Calculated properties

crystal  space group  system  method  remark  result
monoclinic FePd$_8$Cu$_2$  C2/m, #12  -  GGA-PBEsol  -  minimum distance from Fe to its nearest neighbors 2.659 Å; longest Fe–X distance (X = first-shell neighbor) 2.708 Å
trigonal NaAgBaFeV$_2$O$_8$  P3m1, #156  +2% biaxial strain in the (0001) plane  HSE  doubtful: a missing or small moment may come from starting with too little spin, or none  minimum distance from Fe to its nearest neighbors 2.015 Å; longest Fe–X distance (X = first-shell neighbor) 2.020 Å
C5FeO5  C2/c  -  HSE06+D3  -  minimum distance from Fe to its nearest neighbors 1.783 Å; longest Fe–X distance (X = first-shell neighbor) 1.799 Å
fcc elemental iron  -  -1% uniaxial strain along [110]  r²SCAN  doubtful: the cells may be in different spin or electronic states, so their differences needn't come from the stated change  minimum distance from Fe to its nearest neighbors 2.446 Å
FeSbSe  P21/c  -  r²SCAN  -  minimum distance from Fe to its nearest neighbors 2.320 Å; longest Fe–X distance (X = first-shell neighbor) 2.810 Å